According to r2SCAN, Cd2AsP3 [#5] has a formation energy from the elements of -0.2 eV per atom.
At the PET-OMat-S (machine-learned potential) level, Sr7BaGe16 [#6] shows a formation energy from the elements of -0.5 eV per atom.